Simulation summary

Formula, Case, Method, Remark, Result
TiN(100) (clean surface), "reaction Ru(EtCp)2 → C14H17Ru* + H* (by C-H scission, on the surface's metal atoms; Ru(EtCp)2 = bis(ethylcyclopentadienyl)ruthenium) at a full inhibitor layer of pentanenitrile (bound by BuCN → C5H8N* + ½ H2; 2.8 per nm²), less one molecule per cell,, supercell area of 1.78 nm²", r2SCAN+rVV10, not checked against measurements; its electronic state is in doubt; other bonds change too, adsorbed-product state energy with respect to the isolated reactants 0.22 eV
bare Cu(100), "bis(ethylcyclopentadienyl)ruthenium adsorbed, 1.01 nm² cell, gas at 10 Pa", transition-state theory on rev-vdW-DF2//r2SCAN+rVV10, this method missed its lab check on desorption; crowded by its periodic images, "log10(θ) at adsorption-desorption equilibrium for the intact molecule, 250 °C, reactions ignored -5.2"
a-HfO2 slab with 6.7 surface OH per nm², "reaction C2H6ClOSi* + H* → C2H7ClOSi at a full inhibitor layer of dichlorodimethylsilane (bound by SiMe2Cl2 + H* → SiC2H6Cl* + HCl; 3.3 per nm²), supercell area of 1.19 nm²", rev-vdW-DF2//r2SCAN+rVV10, r2SCAN+rVV10 missed its lab check on layers' densities and losses; one patch of a glass that a learned potential made; the saddle may be that of another motion, "activation energy E_a 0.60 eV; largest on-path barrier, referenced to a local minimum along the path 0.75 eV"
clean Ru(0001), "reaction C8H17S* + H2O → OctSH + OH* at a full inhibitor layer of 1-octanethiol (bound by OctSH → C8H17S* + ½ H2; 5.7 per nm²), 1.57 nm² supercell, gas pressure 10 Pa", transition-state theory on r2SCAN+rVV10, this method missed its lab check on layers' densities and losses, "lg(k_des/s⁻¹) for gaseous product desorption, T = 250 °C 9.6; log10 of the reaction probability per impingement at T = 250 °C -22.1"
a-SiO2 slab with 4.1 surface OH per nm², "H2O adsorbed on a full inhibitor layer of butyltrihydroxysilane (bound by Si(nBu)(OH)3 + H* → SiC4H11O2* + H2O; 2.8 per nm²), 1.45 nm² supercell, gas pressure 10 Pa", transition-state theory on rev-vdW-DF2//r2SCAN+rVV10, r2SCAN+rVV10 missed its lab check on layers' densities and losses; one patch of a glass that a learned potential made; the slab has a lower form, "log10(θ) at adsorption-desorption equilibrium for the intact molecule, 250 °C, reactions ignored -5.0"
"W(110), with half a layer of O in threefold hollows (2×1)", "reaction Hf(NMe2)4 → Hf(NMe2)3* + NMe2* (Hf(NMe2)4 = tetrakis(dimethylamido)hafnium) at a full inhibitor layer of aniline (bound by aniline → C6H6N* + ½ H2; 3.5 per nm²), less one molecule per cell,, 1.70 nm² cell", r2SCAN+rVV10, not checked against measurements, adsorbed-product state energy with respect to the isolated reactants -0.52 eV
NH2- and H-passivated Si(100)-(2×1) with one of each on every dimer and the NH2 groups lined up on a single side of the row, "reaction Ru(tmm)(CO)3 → Ru(tmm)(CO)2* + CO (Ru(tmm)(CO)3 = tricarbonyl(trimethylenemethane)ruthenium), 1.18 nm² supercell, gas pressure 10 Pa", transition-state theory on rev-vdW-DF2//r2SCAN+rVV10, not checked against measurements, "activation energy from the local Arrhenius slope for gaseous product desorption at 250 °C 0.09 eV; lg(k_des/s⁻¹) for gaseous product desorption, T = 250 °C 13.0"
"amorphous Si3N4 with 4.3 NH2 and 4.3 NH per nm², carrying the product of CoCp(CO)2 → Co(C5H5)(CO)* + CO", "reaction Co(C5H5)(CO)* + H2 → CoH(C5H5)(CO)* + H* (with that H on an atom that held the fragment), supercell area of 1.16 nm²", ωB97M-V//r2SCAN+rVV10, not checked against measurements; its edge-sharing tetrahedra may be unusually reactive; one patch of a glass that a learned potential made; other bonds change too; the path runs on past a lower product; the precursor's own reaction is doubtful; the slab has a lower form, adsorbed-product state energy with respect to the isolated reactants 0.43 eV